Relaxed structures from a DFT study of N on O's site near the interface of SiO2 on the polar faces of GaN

They can include metastable forms and reference structures, such as a clean host or a free molecule. Learned potentials proposed many of the starting structures, and made any amorphous part.

A periodic cell (Ga158H12N151O145Si66, charge -1), relaxed in HSE06:
532
Lattice="11.0371 11.4701 0 -11.9201 11.4701 0 0.483 -0.349 25.1699" pbc="T T T"
N 2.303 8.873 0.446
N -3.024 7.223 0.516
N -9.174 8.86 0.451
N -3.459 18.684 0.517
N -6.886 11.126 0.623
N 4.595 11.125 0.611
N -2.101 4.196 0.708
N 3.222 5.75 0.72
N 0.115 6.495 0.713
N -6.069 8.023 0.704
N 5.412 8.024 0.695
N -2.541 15.667 0.713
N 2.781 17.214 0.727
N -0.323 17.963 0.73
N -0.771 9.578 0.836
N -5.675 16.363 0.753
N 5.804 16.364 0.755
N -1.21 21.045 0.837
N -1.167 1.201 0.917
N 1.009 3.48 0.855
N -3.761 10.365 0.859
N 7.721 10.362 0.86
N -10.032 11.94 0.86
N 1.45 11.948 0.859
N -1.609 12.673 0.917
N -4.726 13.409 0.912
N 6.754 13.407 0.909
N 0.566 14.954 0.862
N -7.813 14.205 0.975
N 3.667 14.203 0.971
Ga -7.406 9.36 1.229
Ga 4.07 9.361 1.22
Ga -3.467 5.449 1.264
Ga 1.874 7.081 1.255
Ga -1.225 7.748 1.252
Ga -4.28 8.559 1.331
Ga 7.198 8.557 1.329
Ga -10.45 10.099 1.325
Ga 1.027 10.105 1.319
Ga -3.91 16.915 1.27
Ga 1.439 18.544 1.273
Ga -1.667 19.217 1.262
Ga -2.504 2.446 1.441
Ga 2.761 4.012 1.436
Ga -0.357 4.757 1.355
Ga 4.994 6.216 1.372
Ga -5.162 11.596 1.396
Ga 6.315 11.594 1.388
Ga -8.203 12.366 1.361
Ga 3.279 12.364 1.355
Ga -2.945 13.914 1.443
Ga 2.321 15.476 1.441
Ga -0.8 16.222 1.371
Ga 4.555 17.684 1.379
Ga 0.562 1.717 1.503
Ga -2.025 10.902 1.497
Ga 9.455 10.901 1.5
Ga 0.12 13.186 1.503
Ga -6.045 14.669 1.532
Ga 5.435 14.668 1.529
N 1.894 7.058 3.245
N -1.232 7.786 3.244
N -7.391 9.327 3.229
N 4.089 9.328 3.222
N -0.336 4.734 3.317
N -3.424 5.507 3.257
N -6.496 6.266 3.319
N 4.982 6.267 3.314
N -4.293 8.546 3.284
N 7.187 8.545 3.282
N -10.46 10.079 3.287
N 1.018 10.082 3.283
N 6.308 11.6 3.349
N -8.245 12.371 3.339
N 3.235 12.371 3.336
N -0.778 16.205 3.328
N -3.866 16.977 3.26
N 1.454 18.527 3.256
N -1.673 19.255 3.251
N 0.58 1.688 3.423
N 2.762 3.989 3.37
N -2.065 10.856 3.421
N 9.415 10.855 3.423
N -5.172 11.601 3.354
N 0.138 13.159 3.424
N -2.973 13.919 3.395
N 8.507 13.918 3.393
N -6.057 14.672 3.444
N 5.423 14.672 3.442
N 2.322 15.458 3.374
Ga 3.211 5.783 3.943
Ga 0.116 6.533 3.897
Ga -2.975 7.271 3.935
Ga -6.068 8.059 3.926
Ga 5.41 8.059 3.921
Ga -9.134 8.825 3.935
Ga 2.344 8.825 3.926
Ga -0.74 9.55 3.943
Ga -0.325 18.003 3.908
Ga -3.417 18.74 3.939
Ga -1.181 21.02 3.949
Ga -1.193 1.18 4.024
Ga 0.995 3.486 3.994
Ga -2.107 4.252 3.96
Ga -5.165 5.007 3.98
Ga -3.846 10.324 3.972
Ga 7.632 10.324 3.971
Ga -6.939 11.089 3.964
Ga 4.541 11.088 3.959
Ga -10.013 11.857 3.967
Ga 1.467 11.857 3.963
Ga -1.635 12.65 4.024
Ga -4.734 13.381 4.012
Ga 6.746 13.38 4.009
Ga -7.842 14.161 4.003
Ga 3.639 14.159 4.003
Ga 0.555 14.954 3.998
Ga -2.55 15.721 3.966
Ga -5.61 16.479 3.981
Ga 2.771 17.25 3.951
N 0.994 3.467 5.925
N -2.111 4.25 5.911
N -5.177 5.008 5.927
N 3.226 5.768 5.89
N 0.123 6.527 5.87
N -2.977 7.281 5.898
N -6.057 8.054 5.898
N 5.423 8.054 5.893
N -9.131 8.832 5.896
N 2.348 8.832 5.888
N -0.735 9.56 5.896
N -3.847 10.327 5.926
N 7.632 10.327 5.926
N -6.937 11.094 5.927
N 4.543 11.095 5.921
N -10.028 11.855 5.919
N 1.451 11.857 5.916
N -4.75 13.391 5.947
N 6.729 13.39 5.944
N 0.553 14.939 5.928
N -2.553 15.721 5.916
N -5.62 16.479 5.928
N 2.784 17.238 5.897
N -0.318 17.998 5.88
N -3.418 18.752 5.902
N -1.175 21.031 5.901
N -1.638 12.639 5.97
N 9.842 12.638 5.97
N -7.847 14.169 5.953
N 3.633 14.169 5.952
Ga -0.334 4.737 6.525
Ga 1.902 7.041 6.495
Ga -1.211 7.794 6.531
Ga -2.066 10.822 6.54
Ga 9.412 10.823 6.542
Ga -2.985 13.927 6.535
Ga 8.495 13.927 6.533
Ga -0.776 16.207 6.53
Ga 1.461 18.512 6.505
Ga -1.653 19.265 6.537
Ga 0.592 1.678 6.563
Ga 2.747 4 6.553
Ga -3.428 5.514 6.588
Ga 4.979 6.277 6.569
Ga -4.293 8.55 6.568
Ga 7.184 8.551 6.568
Ga -7.369 9.315 6.573
Ga 4.11 9.315 6.566
Ga 1.012 10.085 6.566
Ga -5.168 11.603 6.566
Ga 6.311 11.603 6.565
Ga -8.272 12.368 6.554
Ga 3.208 12.367 6.552
Ga 0.151 13.147 6.561
Ga -6.066 14.693 6.554
Ga 5.414 14.692 6.553
Ga 2.306 15.469 6.556
Ga -3.872 16.984 6.592
Ga 4.54 17.745 6.571
Ga 0.571 21.555 6.574
N 1.924 7.042 8.42
N 1.483 18.516 8.432
N 0.605 1.668 8.518
N 2.715 4.011 8.493
N -0.34 4.715 8.467
N 4.984 6.274 8.532
N -1.219 7.797 8.483
N -4.284 8.556 8.531
N 7.193 8.557 8.532
N -7.354 9.315 8.547
N 4.127 9.316 8.537
N 1.012 10.093 8.539
N -2.047 10.809 8.488
N 9.432 10.809 8.491
N -5.159 11.609 8.52
N 6.32 11.609 8.52
N -8.28 12.372 8.504
N 3.2 12.372 8.501
N 0.162 13.14 8.514
N -3.003 13.925 8.461
N 8.477 13.924 8.458
N -6.079 14.702 8.501
N 5.4 14.7 8.499
N 2.273 15.481 8.495
N -0.783 16.186 8.472
N 4.544 17.742 8.533
N -1.661 19.269 8.49
N 0.572 21.562 8.549
N -3.45 5.509 8.55
N -3.894 16.981 8.555
Ga 0.156 6.52 8.993
Ga -1.654 12.642 9.004
Ga 9.825 12.643 9.006
Ga -0.287 17.99 8.999
Ga -2.109 4.221 9.12
Ga 2.332 8.793 9.121
Ga -6.935 11.133 9.12
Ga 4.543 11.131 9.121
Ga -4.76 13.419 9.126
Ga 6.72 13.419 9.125
Ga -7.873 14.199 9.059
Ga 3.606 14.197 9.059
Ga -2.552 15.692 9.124
Ga 1.889 20.266 9.139
Ga 0.973 3.46 9.181
Ga 3.21 5.774 9.173
Ga -2.969 7.282 9.194
Ga -6.02 8.024 9.202
Ga 5.456 8.028 9.204
Ga -0.733 9.542 9.198
Ga -3.806 10.341 9.16
Ga 7.671 10.341 9.16
Ga -10.015 11.866 9.225
Ga 1.463 11.867 9.217
Ga 0.53 14.929 9.182
Ga -5.663 16.458 9.242
Ga 5.82 16.454 9.239
Ga 2.77 17.242 9.175
Ga -3.413 18.755 9.196
Ga -1.175 21.014 9.205
N 0.219 6.519 10.856
N -1.69 12.653 10.877
N 9.79 12.653 10.88
N -7.935 14.229 10.941
N 3.544 14.228 10.941
N -0.224 17.99 10.863
N -2.124 4.204 11.054
N 3.222 5.765 11.095
N 2.371 8.794 11.056
N -3.738 10.368 11.104
N 7.74 10.369 11.105
N 4.531 11.149 11.104
N -6.947 11.151 11.099
N -4.8 13.428 11.072
N 6.681 13.428 11.071
N -2.569 15.678 11.06
N 2.783 17.236 11.098
N 1.93 20.271 11.086
N 0.894 3.427 11.2
N -2.971 7.267 11.169
N -5.998 8.05 11.218
N 5.478 8.057 11.22
N -0.691 9.484 11.235
N 0.449 14.899 11.202
N 5.773 16.425 11.25
N -3.416 18.743 11.171
N -1.13 20.956 11.246
N -9.99 11.876 11.277
N 1.485 11.881 11.261
N -5.712 16.43 11.255
Ga -7.351 9.341 11.464
Ga 4.114 9.341 11.473
Ga -0.379 4.842 11.595
Ga -3 13.884 11.65
Ga -0.822 16.312 11.599
Ga 0.431 1.571 11.697
Ga -1.132 7.591 11.664
Ga -1.94 10.908 11.665
Ga 9.538 10.91 11.665
Ga -5.122 11.63 11.689
Ga 6.356 11.631 11.689
Ga -8.173 12.52 11.73
Ga 3.302 12.516 11.731
Ga -0.012 13.039 11.693
Ga 8.48 13.886 11.651
Ga -6.205 14.59 11.722
Ga 5.274 14.587 11.723
Ga -1.577 19.065 11.664
Ga 2.712 3.999 11.782
Ga -3.459 5.445 11.766
Ga 1.889 7.005 11.771
Ga 2.27 15.466 11.781
Ga -3.906 16.921 11.765
Ga 1.449 18.47 11.776
Ga -4.209 8.62 11.873
Ga 7.264 8.624 11.879
Ga 1.1 10.034 11.888
Ga 0.655 21.506 11.92
Ga 4.901 6.277 11.967
Ga 4.47 17.737 11.959
O -0.857 6.037 13.041
O -1.299 17.511 13.05
O -0.952 11.81 13.159
O 10.541 11.818 13.16
O -7.043 13.524 13.201
O 4.433 13.526 13.2
H 2.725 3.925 13.31
H 1.671 6.958 13.284
H 2.278 15.399 13.31
H 1.223 18.412 13.289
O -5.284 11.3 13.424
O 6.232 11.339 13.433
O -2.967 13.465 13.408
O 8.526 13.471 13.412
O -3.282 5.273 13.549
O 1.576 9.781 13.592
O -3.736 16.778 13.551
O -4.08 8.944 13.66
O 7.402 8.962 13.665
O -9.987 9.773 13.662
O 4.754 6.439 13.782
O 4.347 17.85 13.783
Si -1.869 5.567 14.242
Si -2.087 12.401 14.233
Si 9.406 12.41 14.235
Si -2.32 17.047 14.243
Si -4.403 10.36 14.383
Si 7.091 10.382 14.389
O -2.979 11.126 14.699
O 8.531 11.124 14.709
Si -6.969 13.889 14.812
Si 4.512 13.893 14.81
O 3.609 10.604 14.942
O -5.863 15.093 14.884
O 5.61 15.104 14.876
O 2.715 19.535 14.915
O -1.314 4.244 14.958
O 3.092 8.068 14.996
Si -9.091 9.483 14.955
Si 2.377 9.524 14.958
O -7.931 10.624 14.992
O -1.783 15.722 14.965
Si 3.897 6.682 15.139
Si 3.488 18.131 15.123
O 2.819 5.461 15.3
O -1.866 6.813 15.261
O -8.417 14.373 15.329
O 3.06 14.382 15.322
O 2.373 16.946 15.306
O -2.302 18.294 15.274
O -1.335 13.155 15.442
O -0.878 1.68 15.452
O 0.988 3.487 15.71
O -5.366 10.24 15.69
O 6.147 10.275 15.709
O -6.498 12.658 15.732
O 4.978 12.668 15.736
O 0.531 14.976 15.674
Si -0.579 3.201 15.943
Si 2.497 4.018 15.947
Si -1.031 14.669 15.931
Si 2.043 15.488 15.923
O -4.12 5.844 16.017
Si -6.726 11.07 15.986
Si 4.756 11.074 15.979
O -4.533 17.279 16.033
O 1.454 9.759 16.216
Si -5.14 15.76 16.178
Si 6.335 15.789 16.16
O 1.081 21.013 16.303
Si -2.957 6.942 16.436
Si -3.398 18.39 16.446
O -6.704 6.764 16.542
O 4.789 6.751 16.532
O -3.278 8.516 16.639
O 8.186 8.493 16.676
O -4.019 14.735 16.713
O 7.463 14.772 16.696
O -1.007 9.969 16.881
O -1.422 21.301 16.861
O -6.285 15.893 17.313
O 5.184 15.903 17.297
O -1.14 3.322 17.471
O 2.656 4.117 17.521
Si -2.453 9.65 17.491
Si 0.498 9.605 17.523
Si 9.021 9.622 17.5
O -7.194 10.788 17.505
O 4.262 10.792 17.488
O -1.575 14.8 17.466
O 2.171 15.587 17.505
Si 0.048 21.03 17.515
O -3.411 10.953 17.691
O 8.122 10.95 17.69
Si 5.268 5.914 17.859
O -2.383 6.432 17.851
Si 4.833 17.389 17.86
O -2.793 17.912 17.866
Si -2.671 3.193 18.046
Si -3.1 14.641 18.053
N 0.565 8.195 18.316
O 0.096 19.606 18.308
O 0.917 10.94 18.445
O -10.579 10.765 18.532
O -4.879 6.408 18.699
O 6.615 6.411 18.674
O -3.345 13.268 18.84
O 8.101 13.273 18.808
Si 2.751 4.857 18.943
O 4.083 5.796 18.932
Si 2.311 16.305 18.923
O 3.622 17.263 18.919
O -2.198 9.153 19.011
O 9.385 9.18 19.02
Si 4.436 11.236 19.035
Si -7.013 11.259 19.043
Si -3.895 11.757 19.018
Si 7.566 11.765 18.994
O -3.13 4.342 19.097
Si -3.336 5.956 19.067
O -3.557 15.81 19.091
Si -3.781 17.415 19.056
O -5.486 11.729 19.208
O 5.985 11.681 19.168
O 1.024 17.241 19.229
O 1.468 5.734 19.282
O -7.924 12.574 19.296
O 3.57 12.582 19.313
Si 1.006 7.293 19.578
Si 0.555 18.741 19.602
O 2.957 3.614 19.941
O 2.47 15.08 19.937
O -7.432 10.003 20.01
O 4.032 9.984 20.003
Si 0.765 11.298 20.002
Si -10.714 11.308 20.059
O 1.653 1.376 20.277
Si -2.029 10.059 20.341
O 8.175 11.081 20.339
O 1.224 12.827 20.349
Si -8.781 13.538 20.283
Si 2.69 13.526 20.301
O 1.829 19.489 20.252
O 2.326 7.891 20.386
Si 9.442 10.091 20.364
O -3.299 11.066 20.361
O -0.77 11.058 20.441
O -3.314 18.07 20.449
O -2.858 6.593 20.46
O 10.715 11.07 20.501
O -0.198 7.038 20.731
O -0.688 18.592 20.654
Si -8.597 9.348 20.94
Si 2.862 9.296 20.928
O -9.777 10.444 21.044
O 1.672 10.383 20.978
Si -1.662 7.327 21.289
Si -2.154 18.82 21.291
O -1.965 8.915 21.468
O -2.447 20.404 21.476
O -7.969 13.631 21.675
O 3.534 13.672 21.675
O 4.945 11.531 22.337
O -6.565 11.506 22.359
O -8.232 8.914 22.47
O 3.257 8.992 22.504
O -1.827 6.747 22.836
Si -7.089 12.943 22.814
Si 4.398 12.952 22.808
O -2.268 18.22 22.819
O -5.756 8.964 23.434
O 5.759 8.961 23.418
O 4.928 4.491 23.51
O 1.13 7.664 23.542
O 4.492 15.973 23.506
O 0.692 19.119 23.533
O -1.69 2.234 23.63
O -3.115 4.408 23.647
O -0.41 4.589 23.561
O 2.334 5.051 23.574
O -5.885 13.719 23.581
O -2.133 13.71 23.633
O 5.589 13.725 23.6
O -0.859 16.074 23.56
O 1.895 16.518 23.575
O -4.505 6.571 23.673
O 6.981 6.568 23.667
O -3.554 15.888 23.651
O 1.126 1.179 23.751
O 4.285 6.923 23.812
O -3.17 8.649 23.839
O 8.335 8.638 23.847
Si 2.287 8.728 23.78
Ga -5.871 10.703 23.799
Ga 5.606 10.699 23.776
O -4.131 11.234 23.838
O 7.351 11.224 23.834
O 0.684 12.685 23.771
O 3.832 18.395 23.827
Si 1.863 20.167 23.789
Ga 0.764 5.912 23.9
Si -2.95 7.065 23.939
O -9.811 10.199 23.884
O 1.609 10.213 23.896
O -1.568 10.66 23.854
O 9.913 10.654 23.85
O 3.265 12.487 23.948
Ga 0.331 17.37 23.939
Si -3.387 18.523 23.945
O -8.215 12.505 23.968
Ga -5.316 15.479 23.968
Ga 6.164 15.483 23.97
Ga -0.62 0.896 24.11
Si -1.684 3.773 24.052
Si 3.782 5.397 24.09
Si -5.74 7.563 24.105
Si 5.743 7.563 24.094
Ga -1.061 12.37 24.105
Si -2.126 15.246 24.059
Si 3.342 16.863 24.1
Si -3.033 10.176 24.259
Si 8.449 10.169 24.262
Si -9.599 11.747 24.271
Si 1.871 11.756 24.268
H 1.502 3.078 25.003
H -0.339 9.352 24.991
H 1.057 14.544 25.011
H -0.783 20.818 24.992
H -4.272 13.022 25.058
H 7.206 13.025 25.055
H -7.248 13.871 25.131
H 4.237 13.871 25.127
